DFT results

yttrium niobate [P2/c] by MACE-MPA-0 (machine-learned potential) -> formation energy from the elements -3.3 eV/atom
awaruite (FeNi₃), neutral Ni vacancy defect (Vac_{Ni}), 32-site supercell by DFT (PBEsol) -> average outward breathing displacement of the defect's nearest neighbours -0.029 Å, maximum atomic displacement in the host lattice 0.064 Å
WMoSe4 [P-6m2], Fe substituting for Mo, 1 in 4 by PET-OMat-S+D3(BJ) (machine-learned potential) -> substitutional energy 1.9 eV
CoFe [Cmmm] by DFT (PBE) -> lattice parameter a 2.825 Å, lattice parameter b 4.035 Å, cell length c 3.997 Å, density 8.366 g/cc, mean nearest-neighbour distance 2.447 Å, minimum atomic pair distance r_min 2.447 Å; vs expt.: CoFe (wairauite, Pm-3m): density = 8.23 g/cm³ (calculated from X-ray cell)
Ga2AlPAs2 [Imm2], (010) surface, 6.0 Å film by DFT (PBE) -> mean nearest-neighbour distance 2.424 Å, z_max − z_min of the slab's atomic positions 4.541 Å, minimum atomic pair distance r_min 2.361 Å
Cd3SSe2 [Cm], As substituting for S (site 1 of 2), 1 in 6 by BLYP (remark: doubtful: it includes the strain energy of another functional's geometry) -> substitutional energy 2.3 eV
molybdenum diboride [P6₃/mmc], C on the B site (C_{B}) (site 2 of 3), 12.5% C substitution by RPBE -> near-Fermi-level density of states (DOS, window half-width ≈ 0.4 eV) 0.418 states/eV per atom
Ti₃Mo₃Ga₄ [Amm2] by LAK -> near-Fermi-level density of states (DOS, window half-width ≈ 0.4 eV) 0.410 states/eV per atom
delafossite silver aluminate (112̄0) [R3̄m], d_slab = 7.3 Å by PET-MAD-S 1.6 (machine-learned potential) -> E_surf 1.4 J m⁻²
thortveitite (Sc2Si2O7) [C2/m], Sn substituting for Sc, 1 in 10 by DFT (PBE) -> substitutional energy 6.5 eV
Si₇P [R3̄m], well-separated dopants by DFT (r2SCAN) -> calculated width of the largest electronic gap close to EF 0.374 eV, calculated energy separation between the highest filled and lowest empty states 0.000 eV
2H-tungsten ditelluride [P6₃/mmc], freestanding sheet, N = 2 layers by rev-vdW-DF2 -> valence band maximum below the vacuum level 4.9 eV